## hexagonal ZrOsP in P-62m
DFT-r2SCAN results
formation energy: -1.01 eV/atom

## triclinic Y$_6$Bi$_{17}$PdO$_{36}$ in P1
DFT-r2SCAN results
bulk modulus: 54 GPa

## orthorhombic CdGaSbS in Pca2$_1$
HSE06+D3 results
volume: 25.9 Å³/atom

## orthorhombic Cu$_3$PSe$_2$S$_2$ in Pmn2$_1$
DFT-r2SCAN results
density: 4.92 g/cm³
energy above competing phases: 19 meV/atom
cohesive energy: 3.52 eV/atom

## CeCrF6 in P312
r2SCAN+U results
density: 4.22 g/cm³
energy above competing phases: 66 meV/atom

## orthorhombic Cu$_2$GeTe$_2$Se in Imm2, V$_{\mathrm{Te}}^{×}$ defect
r2SCAN+rVV10 results
change of the net moment by a vacancy: 0.00 μB

## monoclinic Ba$_2$WO$_3$F$_4$ in Cc
DFT-r2SCAN results
magnetic moment: 0.00 μB/atom

## tetragonal Na$_2$HgF$_4$ in I4$_1$/amd
r2SCAN+rVV10 results
formation energy: -2.40 eV/atom

## Rh4Zn3Al in I4/mmm
DFT-r2SCAN results
volume: 13.2 Å³/atom

## Pb2SeI2 in R-3m
the RPA on parting layers (on PBEsol's orbitals, with r2SCAN+rVV10's spacing and relaxation) results
exfoliation energy by the RPA: 10.4 meV/Å²

## cubic Ni$_2$TaGa in Fm-3m, (111) face, NM calculation
DFT-r2SCAN results
work function: 4.87 eV

## monoclinic BaZnVF$_7$ in P2$_1$/c, (100) face
the study of adsorption in HSE06+D4 (starting from r2SCAN+rVV10's structures) results
adsorption energy of CO by HSE06+D4: -0.33 eV

## hexagonal ErMn$_6$Sn$_6$ in P6/mmm, (10-10) face
RPBE results
surface energy: 0.89 J/m2

## hexagonal HoAuIn in P-62m
DFT-r2SCAN results
formation energy: -0.87 eV/atom

## orthorhombic AgTaWO$_6$ in Ima2
r2SCAN+rVV10 results
density: 6.86 g/cm³
energy above competing phases: 63 meV/atom
cohesive energy: 6.35 eV/atom

## monoclinic Al$_5$As$_3$S$_3$ in Cm
HSE06+D3 results
volume: 21.5 Å³/atom